Computed values

Ba3Ca2Ge2N6 [C2/m] by DFT-HSE06 => calculated bandgap 2.9 eV
Zr3ON [R-3] by anisotropic Eliashberg theory in r2SCAN => r2SCAN superconducting critical temperature from the anisotropic Eliashberg equations with any spin–orbit coupling (SOC) correction applied 5.7 K
LiMg2GaTe4 [I-42m] by DFT-r2SCAN => bulk modulus B 33 GPa
Fe3O2(O2)3 [R-3m] by DFT-r2SCAN => solar absorptance of a flat surface 69 %, visible light transmittance of a film 10 nm thick 55 %, localized surface plasmon resonance quality factor −ε1/ε2 at 633 nm 0.00, reflectivity R(λ = 633 nm) 32 %, average interband ε2 from 800 to 2500 nm 8.6, ⟨σ_abs⟩/V over the 700–1350 nm band for a small sphere in H₂O 8.1 μm² per μm³
NiHf6N4 [Cmcm] by DFT-r2SCAN => volume per atom 13 Å^3/atom
Ba8Al16O31 [C2] by DFT-r2SCAN => enthalpy of formation -3.3 eV atom⁻¹
ordered Mg0.5Cd0.5Sb [P21/c], temperature: 300 by Boltzmann equation in PET-MAD, on a structure that the potential relaxed and DFT didn't => off-diagonal fraction κOD/κL at 300 K (phonon Boltzmann transport, MLFF) 9.00 %, 4ph share of the total scattering rate of heat-carrying phonons at 300 K (phonon BTE with an ML potential) 13.0 %, phonon mean free path at which the normalized cumulative κL reaches 0.5 (BTE with an MLFF, T = 300 K) 57.9 nm, 300 K lattice thermal conductivity (LTC) along a from the Peierls–Boltzmann equation using a machine-learned potential 1.40 W m⁻¹ K⁻¹, lattice thermal conductivity along the b axis at 300 K from the Boltzmann transport equation with a machine-learning potential 1.11 W m⁻¹ K⁻¹, c-axis lattice thermal conductivity at 300 K from the Boltzmann transport equation with a machine-learned potential 1.30 W m⁻¹ K⁻¹
ordered MgSe0.5S0.5 [R-3m], temperature: 300 by Boltzmann equation in PET-MAD, on a structure that the potential relaxed and DFT didn't => off-diagonal fraction κOD/κL at 300 K (phonon Boltzmann transport, MLFF) 4.33 %, 4ph share of the total scattering rate of heat-carrying phonons at 300 K (phonon BTE with an ML potential) 11.3 %, phonon mean free path at which the normalized cumulative κL reaches 0.5 (BTE with an MLFF, T = 300 K) 14.2 nm, 300 K lattice thermal conductivity (LTC) along a from the Peierls–Boltzmann equation using a machine-learned potential 5.14 W m⁻¹ K⁻¹, lattice thermal conductivity along the b axis at 300 K from the Boltzmann transport equation with a machine-learning potential 5.14 W m⁻¹ K⁻¹, c-axis lattice thermal conductivity at 300 K from the Boltzmann transport equation with a machine-learned potential 5.19 W m⁻¹ K⁻¹
K12TaO6 [R-3] by r2SCAN, from the optical spectrum => free-carrier plasma frequency ωp 1.80 eV
NaLu3Si2O9 [P21/c] by DFT-r2SCAN => total magnetic moment per atom 0.0 μB per atom
ordered Ge0.5Si0.5O2 [Cmmm], temperature: 300 by Boltzmann equation in r2SCAN => r²SCAN-calculated mean κph at 300 K 52.3 W m⁻¹ K⁻¹, lowest directional κL at 300 K (r2SCAN, phonon BTE) 40.56 W m⁻¹ K⁻¹, κph anisotropy ratio (max/min, 300 K, r2SCAN-BTE) 1.68, average relative linewidth ⟨Γ/ω⟩ at 300 K from the r2SCAN phonon Boltzmann equation 0.69 %, ratio of coherence conductivity κc to total lattice thermal conductivity κL at 300 K (BTE with the r2SCAN functional) 0.69 %
AlCr3RhO12 [R-3] by r2SCAN+U => bulk modulus B 39 GPa
BeHfO3(11-23) surface [R-3c] by DFT-r2SCAN => γ_surf 1.4 J/m^2
GdMn2O5 [Pbam] by DFT-r2SCAN => maximum magnetic moment on an individual atom 6.88 Bohr magnetons, μ_0M_s 0.00 T, lowest energy among non-FM spin configurations, referenced to FM -21 meV per magnetic atom
2H-copper aluminum oxide, temperature: 300, grain: 20 by DFT-HSE06 => lattice contribution to the thermal conductivity at 300 K, maximum over all directions (Boltzmann transport, HSE06) 79.46 W m⁻¹ K⁻¹, orientation-averaged phonon thermal conductivity at 300 K excluding phonon-isotope scattering (BTE with the HSE06 hybrid functional) 61.92 W m⁻¹ K⁻¹, four-phonon scattering fraction for heat-carrying phonons at 300 K (BTE, HSE06) 6.9 %, phonon mean-free-path at a normalised accumulated thermal conductivity of 0.5 at 300 K (Peierls–Boltzmann equation, HSE06) 74.2 nm, a-axis lattice thermal conductivity at 300 K (BTE, HSE06) 51.23 W m⁻¹ K⁻¹, lattice thermal conductivity κb at 300 K from HSE06 BTE calculations 51.23 W m⁻¹ K⁻¹; vs measured: CuAlO2 (delafossite, R-3m): thermal conductivity = 3.5 W/(m K) (298 K, bulk material)
Bi4As4O11S [P1] by r2SCAN+D4 => enthalpy of formation -1.3 eV atom⁻¹
Ca3YTe4 [P4/mmm] by linear response in r2SCAN => r2SCAN electron-phonon coupling strength 0.30
DyHS [P4/nmm] by r2SCAN+rVV10 (remark: 4f moments left out) => total magnetic moment per atom 0.0 μB per atom
Li3Sc4Ni4Zn3Sb7 [Imm2], gap: HSE06, wavelength: 193, thickness: 500 by an independent-particle absorption spectrum (r2SCAN, shifted to HSE06's gap) => calculated energy of the absorption threshold above the fundamental gap 0.56 eV, RI at 193 nm 1.29, optical anisotropy Δn (193 nm) 0.251
CdGaAsS [Pmn21], wavelength: 530, thickness: 600, diameter: 10, bias: 0.5, gap: HSE06, bands: semilocal, shift: -0.17 by HSE06, with r2SCAN's spin-orbit correction and a shift set by hand (remark: with an input set by hand) => calculated energy gap of the photodiode's absorbing layer 1.36 eV
LiPdCrO4 [Imma] by r2SCAN+U => calculated minimum vertical gap between the valence and conduction bands 1.05 eV
KAuH3 [P4/mbm], (001) surface by r2SCAN+rVV10 => γ_surf 0.4 J/m^2
HfZn2Al [P4/mmm], (221) surface by DFT-PBEsol => work function φ 4.2 eV
Zn5Ga [P-62m] by DFT-PBEsol => density ρ 7.42 g cm⁻³, energy above the convex hull of competing phases 40 meV per atom, total density of states (TDOS) at EF 0.29 per eV per atom
NaAg3PbNiO6 [P312], temperature: 300 by Boltzmann equation in PET-MAD, on a structure that the potential relaxed and DFT didn't => average lattice thermal conductivity at 300 K from the Boltzmann transport equation with a machine-learned potential 4.32 W m⁻¹ K⁻¹, BTE-calculated κ_latt in the direction of easiest heat flow at 300 K (ML interatomic potential) 5.46 W m⁻¹ K⁻¹, lowest directional lattice thermal conductivity at 300 K from the Boltzmann transport equation with a machine-learning interatomic potential 3.75 W m⁻¹ K⁻¹, κL,max/κL,min at 300 K (MLIP, BTE) 1.46, mean phonon thermal conductivity κph at 300 K for isotopically pure material (Boltzmann transport, machine-learned force field) 4.34 W m⁻¹ K⁻¹, average fractional linewidth Γ/ω at T = 300 K from the phonon BTE with an ML potential 2.14 %
bcc hafnium by DFT-r2SCAN => density ρ 13.38 g cm⁻³, atomisation energy per atom 6.15 eV atom⁻¹, total density of states (TDOS) at EF 1.787 per eV per atom; vs measured: density = 12.61 g/cm³ (bcc, 2273 K); Hf (P63/mmc): cohesive energy = 619.2 kJ/mol (enthalpy of atomisation)
YGe2 [I41/amd] by DFT-PBEsol => elastic shear modulus 22 GPa, Young's modulus 60 GPa
ZnMnO3 [R3c] by DFT-r2SCAN => total magnetic moment per atom 0.0 μB per atom
Zn2AsN3 [Cmc21] by DD-RSH-CAM with spin-orbit coupling => calculated bandgap 3.5 eV
Ge13Se3 [Cmcm] by DFT-HSE06 => calculated minimum vertical gap between the valence and conduction bands 0.25 eV, density ρ 4.69 g cm⁻³, energy above the convex hull of competing phases 29 meV per atom
Pt2HgSb(010) surface [Pbcm] by DFT-r2SCAN => γ_surf 0.7 J/m^2
Na2ZnPbSn4 [Cc] by strained cells' levels (r2SCAN, without spin-orbit coupling) => valence-band deformation potential 2.0 eV